{"formula": "InScN2", "sg": "Cmmm", "case": "SL with (m, n) = (1, 1)", "xc": "HSE06 hybrid DFT", "average distance from Sc to its 4 nearest neighbors [Å]": 2.100}